With r²SCAN ΔSCF on HSE06 geometries, we obtain for an O atom (bonded to 4 Al at 1.85 to 1.91 Å; 4.5 Å from the defect's centre; 3.5 Å into the amorphous Al2O3 from the interface) at an O vacancy (charge +2; 5.2 Å into the amorphous Al2O3 from the interface) in a stack of amorphous Al2O3 capped with amorphous ZrO2 (remark: atoms' shifts narrowly missed their lab check; one small model of the interface; includes a wider rearrangement of the stack; includes this model's interface dipole) an O 1s XPS peak shift toward higher binding energy from the average position inside the amorphous ZrO2 before the defect is introduced of 2.83 eV.